Computed values

NbNi2Sn, (110) film, about 11 Å thick, with Al for the outermost Sn / HSE / work function Φ 4.43 eV
ω-WB$_2$ / AM05 / D(E) averaged from about 0.4 eV below to about 0.4 eV above E$_F$ 0.264 states/eV per atom
YRhAu$_2$ (I4/mmm), (100) facet, 8.0 Å slab / r²SCAN / D(E) averaged from about 0.2 eV below to about 0.2 eV above E$_F$ 0.505 states/eV per atom
CuIrGeS$_4$ (Imma) / r²SCAN / cell parameter a 6.987 angstrom / lattice parameter b 7.112 angstrom / c 9.808 angstrom
Ta2AlC MAX phase (P63/mmc), Pb substituting for Ta, 1 in 16 / r2SCAN+SOC / D(E) averaged from about 0.4 eV below to about 0.4 eV above E$_F$ 0.331 states/eV per atom
B3 BeS, Sb-on-Be substitution, 1 out of 16 / DSH (remark: doubtful) / net μ$_{spin}$ per cell 0.250 μ_B / maximum spin magnetic moment on a single atom 0.106 μ_B
Ba$_2$AuSb (P4/mmm) / DFT-LDA / heat of formation -0.85 eV/atom
In2AlGa3N6 (Pm) / r²SCAN / hole effective mass m$_h$* harmonically averaged over directions 0.886 m0 / energy relative to the composition-weighted average of InGa$_2$N$_3$ and InAl$_2$N$_3$ in their Pmn21 forms -3.290 meV per atom
ordered In$_{0.375}$Ga$_{0.625}$P (Cm), neutral In-on-Ga antisite (site 5 of 5), 48-atom simulation cell, with respect to the elemental phases / PET-OMat-S (machine-learned potential) / E$_{form}$ 0.32 eV
TlHBr$_2$ (I4/mcm) / HISS / theoretical direct band gap 3.699 eV / hole effective mass m$_h$* harmonically averaged over directions 0.583 m0
In5GaP5As (Pmm2), neutral P vacancy (site 3 of 5), 24-atom cell / HSE / theoretical maximum gap around the Fermi energy 0.477 eV / theoretical energy separation between the highest filled and lowest empty states 0.000 eV
Ta$_2$MoS$_5$Se (Cm) / r2SCAN+D3(BJ)-ATM / heat of formation -1.14 eV/atom
Cd$_3$SeTe$_2$ (Cc), P-on-Se substitution, 1 out of 6 / HSE / theoretical maximum gap around the Fermi energy 1.346 eV / theoretical energy separation between the highest filled and lowest empty states 0.000 eV
ordered CdSe$_{0.8}$Te$_{0.2}$ (I$\bar{4}$), (100) facet, 4.9 Å slab / GGA-PBEsol / conduction band minimum below the vacuum level 4.19 eV
HfRhNiSn (F$\bar{4}$3m), (110) facet, 9.0 Å slab / OFR2 / work function Φ 4.11 eV
Co2NiAl (P4/mmm), Sn substituting for Al, 1 in 8 / r²SCAN / D(E) averaged from about 0.4 eV below to about 0.4 eV above E$_F$ 0.714 states/eV per atom / spin polarization P close to the Fermi level -58.11 % / net μ$_{spin}$ per cell 24.75 μ_B / maximum spin magnetic moment on a single atom 1.703 μ_B